Calculated properties

With DFT-PBEsol, we obtain for BaSiN2 (P-6m2) a density of states within about 0.2 eV of the Fermi level of 0.430 states/eV per atom and a mean Fermi velocity of 5.716 10⁵ m/s. With DFT-PBEsol, we obtain for Pt8MoHf (P-1) (-2.4% uniaxial strain parallel to [001]) a density of states within about 0.2 eV of the Fermi level of 1.010 states/eV per atom, an energy relative to the unstrained cell of 8.646 meV/atom and a uniaxial stress, positive in tension of -7.673 GPa. With DFT-PBE, we obtain for Ti2YLaO6 (P4/mmm) (constrained to the LaYAl2O6 lattice) a density of states within about 0.2 eV of the Fermi level of 0.357 states/eV per atom. Calculations on Fe2Co4PbSi (R-3m) with PW91 yield a density of states within about 0.2 eV of the Fermi level of 0.623 states/eV per atom, a spin polarisation near the Fermi level of -24.07 % and a largest spin moment on one atom of 2.708 μB. With DFT-PBE, we obtain for TaTiBa2O6 (P4/mmm) a density of states within about 0.2 eV of the Fermi level of 0.226 states/eV per atom, a shear modulus (Hill average) of 100.9 GPa, a Young's modulus (Hill average) of 249.6 GPa, an elastic constant C11 of 288.0 GPa, an elastic constant C12 of 79.12 GPa and an elastic constant C13 of 95.35 GPa. With DFT (LDA), we obtain for InBNAs (P3m1) (external pressure of 0.5 GPa) a density of states within about 0.2 eV of the Fermi level of 0.389 states/eV per atom. Calculations on Mn2CaPAs (P3m1) (external pressure of 4 GPa) with DFT-r2SCAN yield a density of states within about 0.2 eV of the Fermi level of 0.188 states/eV per atom and a largest spin moment on one atom of 3.783 μB. Calculations on fluorite-type lutetium dihydride (Fm-3m) (+0.5% isotropic strain within the (111) plane) with WC yield a density of states within about 0.2 eV of the Fermi level of 0.194 states/eV per atom and a mean Fermi velocity of 7.142 10⁵ m/s.